DFT results

Q: What does DFT-r2SCAN give for the point defect Tc<sub>Mn</sub> in Rb<sub>2</sub>NaMnO<sub>4</sub> (P2<sub>1</sub>/m, no. 11) (substituted fraction x = 1/4)?
A: The cell parameter a is 5.940 angstrom, the cell length b is 5.991 angstrom, the c-axis lattice parameter is 7.923 angstrom, the average of the 4 shortest interatomic distances from the doping site is 1.828 angstrom and the change in cell volume per atom is 1.889 %.

Q: What does DFT-PBEsol give for La<sub>3</sub>RhPt<sub>2</sub>In<sub>3</sub> (P-62m, no. 189) (remark: without LO-TO splitting)?
A: The highest optical phonon frequency at Γ is 175 cm⁻¹.